Formula, Space group, Theory, Energy above hull [meV/atom], Cohesive energy [eV/atom], Density [g/cm³]
C10H8O6Zn, C2/c, r²SCAN+rVV10, 234, 5.09, 1.92